r2SCAN+rVV10 gives La6As2Te3S (C2/m) a Fermi-level density of states of 0.39 per eV per atom.

r2SCAN predicts that Ga2ZnRuLa (P4/mmm) has a Fermi-level density of states of 0.53 per eV per atom.

r2SCAN gives Ta2Ti3B6 (Cmmm) a Fermi-level density of states of 0.28 per eV per atom.

r2SCAN predicts that LaY2Rh9 (R-3m) has a Fermi-level density of states of 0.91 per eV per atom.

r2SCAN predicts that InNbTiC (P-6m2) has a Fermi-level density of states of 0.34 per eV per atom.

r2SCAN gives Mo2NiP3 (C2/m) a Fermi-level density of states of 0.46 per eV per atom.

r2SCAN gives PtNi4La2Sb3 (P-4m2) a Fermi-level density of states of 0.69 per eV per atom.

r2SCAN gives AuPtMg2 (P4/mmm) a Fermi-level density of states of 0.25 per eV per atom.

r2SCAN predicts that CrMnZnS4 (Imma) has a Fermi-level density of states of 0.27 per eV per atom.

r2SCAN+rVV10 gives BaSnSb (P4/nmm) a Fermi-level density of states of 0.43 per eV per atom.

r2SCAN gives Pd4Ca3P4 (Pmmm) a Fermi-level density of states of 0.29 per eV per atom.

r2SCAN gives Al4GaPt3Sr2 (P-4m2) a Fermi-level density of states of 0.48 per eV per atom.

r2SCAN predicts that CuY2 (Pnma) has a Fermi-level density of states of 0.80 per eV per atom.

r2SCAN gives CoCrAs (P-62m) a Fermi-level density of states of 0.37 per eV per atom.

r2SCAN gives AlIrCa (Pbcm) a Fermi-level density of states of 0.38 per eV per atom.

r2SCAN predicts that Pt4RhNi5 (P4/mmm) has a Fermi-level density of states of 0.96 per eV per atom.